Ag3LaNi4O12 (Im-3) was studied in r2SCAN+DMFT at 600 K, paramagnetic, where its maximum DMFT instantaneous local moment √⟨m_z²⟩ equals 1.35 Bohr magnetons, its maximum single-axis long-lived local moment of the paramagnetic phase from DMFT equals 0.58 Bohr magnetons and its paramagnetic DMFT band gap equals 0.0 eV.

pyrophanite (MnTiO3) (R-3) was studied in PBEsol+DMFT at 600 K, paramagnetic, where its maximum DMFT instantaneous local moment √⟨m_z²⟩ equals 4.84 Bohr magnetons and its maximum single-axis long-lived local moment of the paramagnetic phase from DMFT equals 4.82 Bohr magnetons.